First-principles data

Calculations on tetragonal Rb2NpF8 [I4/mmm] with r²SCAN yield a formation energy of -3.2 eV/atom.